Calculated properties

Task: estimate the BEEF-vdW result for a (100)-oriented film of Ba2In3Bi2 (about 12 Å thick (on the ordered crystal's own axes), with As for the outermost Bi).
Answer: work function Φ 3.43 eV

Q: What does HSE06 give for a tetragonal Ir2CuO6(100) slab (space group P42/mnm, #136) (8.9 Å film)?
A: The work function Φ is 7.21 eV.

Q: What does MS0 give for the (110) surface of MgScPtAu (space group F-43m) (4.6 Å film)?
A: The work function Φ is 3.81 eV.

Q: What does PBEsol give for a tetragonal NpPd2Si2(100) slab (space group I4/mmm, #139) (4.0 Å film) (remark: not the ground state)?
A: The work function Φ is 4.22 eV.

Q: What does HSE06 give for a (110)-oriented film of Ti4FeNi (about 8 Å thick, with Cu for the outermost Fe)?
A: The work function Φ is 4.02 eV.

Task: estimate the PBEsol result for the (100) surface of Sc2AgGa2 (space group P4/mbm) (10.1 Å film).
Answer: work function Φ 3.69 eV

Q: What does r2SCAN+SOC give for a tetragonal Ta5Pd(110) slab (space group P4/mmm, #123) (4.6 Å film)?
A: The work function Φ is 4.63 eV.

Task: estimate the r2SCAN result for a tetragonal V4AgS8(001) slab (space group I-4m2, #119) (9.6 Å film).
Answer: work function Φ 5.88 eV

Q: What does PBEsol give for a (100) film of Pt2ZnGa2 (about 14 Å thick (on the ordered crystal's own axes))?
A: The work function Φ is 4.94 eV.

Task: estimate the PBEsol result for an orthorhombic CrCo2(001) slab (space group Cmcm, #63) (9.8 Å film) (remark: doubtful).
Answer: work function Φ 5.11 eV

Task: estimate the HSE06 result for a hexagonal WMo2CrN4(11-20) slab (space group P-6m2, #187) (5.6 Å film).
Answer: work function Φ 4.51 eV

Q: What does HSE06+D3(BJ) give for a 2D sheet of trigonal Ta2NiS4 (space group P-3m1, #164) (1 layer) (remark: doubtful)?
A: The work function Φ is 5.89 eV.

Task: estimate the r2SCAN result for a tetragonal CaNi4Sn6(001) slab (space group I-42m, #121) (9.4 Å film).
Answer: work function Φ 4.54 eV

Task: estimate the HSE06 result for an orthorhombic Co3NiSiGe(100) slab (space group Pmn21, #31) (3.7 Å film) (remark: doubtful).
Answer: work function Φ 4.61 eV

Task: estimate the PBEsol result for a (001)-oriented film of Tm (about 8 Å thick, with Y for the outermost Tm).
Answer: work function Φ 3.01 eV

Q: What does BEEF-vdW give for the (100) surface of SrPt2ZnGe (space group I-4m2) (10.8 Å film)?
A: The work function Φ is 4.04 eV.